Computed values

Cu at the Ir(111)/N-terminated wurtzite AlN(000-1) coincidence interface, most stable site, one solute atom per 0.77 nm², matched at 4:3 surface cells, rotated by 30°, AlN strained by 1% and 1% by r²SCAN (remark: an idealized interface, with no sites tried inside the AlN) => closest Cu-Ir separation at the solute atom 2.53 Å, closest Cu-Al separation at the solute atom 2.69 Å, closest Cu-N separation at the solute atom 2.87 Å, Q_Bader(Cu solute) 0.39 e, Hirshfeld magnetic moment on the Cu solute atom 0.00 Bohr magnetons, site volume of the Cu solute from Voronoi tessellation 14.0 Å3